DFT results

compound & space group & functional & result \\
\hline
CuSeY2 & Cmcm & r2SCAN & imaginary part of the interband dielectric function at 0.5 eV 59; imaginary part of the interband dielectric function at 0.75 eV 36; imaginary part of the interband dielectric function at 1 eV 31; imaginary part of the interband dielectric function at 1.25 eV 26; imaginary part of the interband dielectric function at 1.5 eV 13; imaginary part of the interband dielectric function at 2 eV 6.7 \\
Ba2AlTe3O12 & R-3m & r2SCAN & imaginary part of the interband dielectric function at 0.5 eV 0.12; imaginary part of the interband dielectric function at 0.75 eV 1.5; imaginary part of the interband dielectric function at 1 eV 0.86; imaginary part of the interband dielectric function at 1.25 eV 0.48; imaginary part of the interband dielectric function at 1.5 eV 0.25; imaginary part of the interband dielectric function at 2 eV 0.05 \\
Ga2Mg2Pt3 & R-3m & r2SCAN & imaginary part of the interband dielectric function at 3 eV 8.8; imaginary part of the interband dielectric function at 5 eV 6.2 \\
La3Ni4Cu2 & C2/m & r2SCAN & imaginary part of the interband dielectric function at 0.5 eV 70; imaginary part of the interband dielectric function at 0.75 eV 54; imaginary part of the interband dielectric function at 1 eV 35; imaginary part of the interband dielectric function at 1.25 eV 30; imaginary part of the interband dielectric function at 1.5 eV 26; imaginary part of the interband dielectric function at 2 eV 20 \\
As2CoLaPd & P4/nmm & r2SCAN & imaginary part of the interband dielectric function at 0.5 eV 38; imaginary part of the interband dielectric function at 0.75 eV 24; imaginary part of the interband dielectric function at 1 eV 23; imaginary part of the interband dielectric function at 1.25 eV 24; imaginary part of the interband dielectric function at 1.5 eV 17; imaginary part of the interband dielectric function at 2 eV 11 \\
Y8P4Se3 & C2/m & r2SCAN & imaginary part of the interband dielectric function at 0.5 eV 36; imaginary part of the interband dielectric function at 0.75 eV 19; imaginary part of the interband dielectric function at 1 eV 17; imaginary part of the interband dielectric function at 1.25 eV 12; imaginary part of the interband dielectric function at 1.5 eV 7.5; imaginary part of the interband dielectric function at 2 eV 3.5 \\
Ir3Mg2Sn & R-3m & r2SCAN & imaginary part of the interband dielectric function at 3 eV 11; imaginary part of the interband dielectric function at 5 eV 5.9 \\
Ag3GeSc2Se6 & C2/m & r2SCAN & imaginary part of the interband dielectric function at 0.5 eV 5.7; imaginary part of the interband dielectric function at 0.75 eV 9.2; imaginary part of the interband dielectric function at 1 eV 7.1; imaginary part of the interband dielectric function at 1.25 eV 5.5; imaginary part of the interband dielectric function at 1.5 eV 4.1; imaginary part of the interband dielectric function at 2 eV 5.8 \\
AsGeW & C2/m & r2SCAN & imaginary part of the interband dielectric function at 3 eV 18; imaginary part of the interband dielectric function at 5 eV 19 \\
CuSbTeO6 & P-31c & r2SCAN+U & imaginary part of the interband dielectric function at 0.5 eV 0.87; imaginary part of the interband dielectric function at 0.75 eV 1.1; imaginary part of the interband dielectric function at 1 eV 1.3; imaginary part of the interband dielectric function at 1.25 eV 1.7; imaginary part of the interband dielectric function at 1.5 eV 1.7; imaginary part of the interband dielectric function at 2 eV 1.8 \\
MgY6Zn & I4/mmm & r2SCAN & imaginary part of the interband dielectric function at 0.5 eV 51; imaginary part of the interband dielectric function at 0.75 eV 32; imaginary part of the interband dielectric function at 1 eV 28; imaginary part of the interband dielectric function at 1.25 eV 26; imaginary part of the interband dielectric function at 1.5 eV 22; imaginary part of the interband dielectric function at 2 eV 14 \\
Al6BaCo & P4/mmm & r2SCAN & imaginary part of the interband dielectric function at 0.5 eV 67; imaginary part of the interband dielectric function at 0.75 eV 47; imaginary part of the interband dielectric function at 1 eV 29; imaginary part of the interband dielectric function at 1.25 eV 15; imaginary part of the interband dielectric function at 1.5 eV 11; imaginary part of the interband dielectric function at 2 eV 21 \\
IrMgNbRh & F-43m & r2SCAN & imaginary part of the interband dielectric function at 3 eV 26; imaginary part of the interband dielectric function at 5 eV 13 \\
Nd3Ni2Sn7 & Cmmm & r2SCAN & imaginary part of the interband dielectric function at 0.5 eV 72; imaginary part of the interband dielectric function at 0.75 eV 54; imaginary part of the interband dielectric function at 1 eV 44; imaginary part of the interband dielectric function at 1.25 eV 37; imaginary part of the interband dielectric function at 1.5 eV 31; imaginary part of the interband dielectric function at 2 eV 21 \\
Bi4Pd6Sr & P-6m2 & r2SCAN & imaginary part of the interband dielectric function at 0.5 eV 110; imaginary part of the interband dielectric function at 0.75 eV 51; imaginary part of the interband dielectric function at 1 eV 28; imaginary part of the interband dielectric function at 1.25 eV 27; imaginary part of the interband dielectric function at 1.5 eV 21; imaginary part of the interband dielectric function at 2 eV 11 \\
LaPdZn2In & Imm2 & r2SCAN & imaginary part of the interband dielectric function at 3 eV 10; imaginary part of the interband dielectric function at 5 eV 6.2 \\
AsLa2Te & R-3m & r2SCAN+rVV10 & imaginary part of the interband dielectric function at 3 eV 5.7; imaginary part of the interband dielectric function at 5 eV 8.6 \\
AlCa & Cmcm & r2SCAN & imaginary part of the interband dielectric function at 0.5 eV 12; imaginary part of the interband dielectric function at 0.75 eV 14; imaginary part of the interband dielectric function at 1 eV 22; imaginary part of the interband dielectric function at 1.25 eV 27; imaginary part of the interband dielectric function at 1.5 eV 30; imaginary part of the interband dielectric function at 2 eV 13 \\
Ag2BaScSe4 & I222 & r2SCAN+rVV10 & imaginary part of the interband dielectric function at 3 eV 4.5; imaginary part of the interband dielectric function at 5 eV 5.2 \\
Sr2NiPdIn4 & Amm2 & r2SCAN & imaginary part of the interband dielectric function at 0.5 eV 53; imaginary part of the interband dielectric function at 0.75 eV 37; imaginary part of the interband dielectric function at 1 eV 34; imaginary part of the interband dielectric function at 1.25 eV 22; imaginary part of the interband dielectric function at 1.5 eV 18; imaginary part of the interband dielectric function at 2 eV 15 \\
SrRuRhAs2 & I-4m2 & r2SCAN & imaginary part of the interband dielectric function at 3 eV 9.5; imaginary part of the interband dielectric function at 5 eV 7.3 \\
Al2Ni2Y & I4/mmm & r2SCAN & imaginary part of the interband dielectric function at 3 eV 8.4; imaginary part of the interband dielectric function at 5 eV 6.3 \\
Al2Au4CuSr & R-3m & r2SCAN & imaginary part of the interband dielectric function at 0.5 eV 66; imaginary part of the interband dielectric function at 0.75 eV 35; imaginary part of the interband dielectric function at 1 eV 27; imaginary part of the interband dielectric function at 1.25 eV 33; imaginary part of the interband dielectric function at 1.5 eV 26; imaginary part of the interband dielectric function at 2 eV 18 \\
HfLa2Pt4Si3 & P-4m2 & r2SCAN & imaginary part of the interband dielectric function at 3 eV 12; imaginary part of the interband dielectric function at 5 eV 9.9 \\
AuSn2 & Pnnm & r2SCAN & imaginary part of the interband dielectric function at 3 eV 15; imaginary part of the interband dielectric function at 5 eV 3.4 \\
CIrV2 & P63/mmc & r2SCAN & imaginary part of the interband dielectric function at 0.5 eV 65; imaginary part of the interband dielectric function at 0.75 eV 45; imaginary part of the interband dielectric function at 1 eV 47; imaginary part of the interband dielectric function at 1.25 eV 49; imaginary part of the interband dielectric function at 1.5 eV 40; imaginary part of the interband dielectric function at 2 eV 47 \\
Ag4La5Mg4 & I4/m & r2SCAN & imaginary part of the interband dielectric function at 3 eV 7.9; imaginary part of the interband dielectric function at 5 eV 3.8 \\
As2Mg2Ni & P63/mmc & r2SCAN & imaginary part of the interband dielectric function at 3 eV 5.4; imaginary part of the interband dielectric function at 5 eV 8.0 \\
IrRhSi4Y2 & Amm2 & r2SCAN & imaginary part of the interband dielectric function at 0.5 eV 46; imaginary part of the interband dielectric function at 0.75 eV 34; imaginary part of the interband dielectric function at 1 eV 25; imaginary part of the interband dielectric function at 1.25 eV 18; imaginary part of the interband dielectric function at 1.5 eV 15; imaginary part of the interband dielectric function at 2 eV 13 \\
CuZr3 & P4/mmm & r2SCAN & imaginary part of the interband dielectric function at 3 eV 13; imaginary part of the interband dielectric function at 5 eV 10 \\
Sn3Sr2Zn2 & Cmcm & r2SCAN & imaginary part of the interband dielectric function at 0.5 eV 31; imaginary part of the interband dielectric function at 0.75 eV 26; imaginary part of the interband dielectric function at 1 eV 23; imaginary part of the interband dielectric function at 1.25 eV 22; imaginary part of the interband dielectric function at 1.5 eV 24; imaginary part of the interband dielectric function at 2 eV 27 \\
FeInPd6 & P4/mmm & r2SCAN & imaginary part of the interband dielectric function at 0.5 eV 52; imaginary part of the interband dielectric function at 0.75 eV 61; imaginary part of the interband dielectric function at 1 eV 44; imaginary part of the interband dielectric function at 1.25 eV 38; imaginary part of the interband dielectric function at 1.5 eV 36; imaginary part of the interband dielectric function at 2 eV 25 \\